Computed values

Compound, Symmetry, Theory, Bulk modulus B [GPa]
SiPF7, #31, r²SCAN+rVV10, 9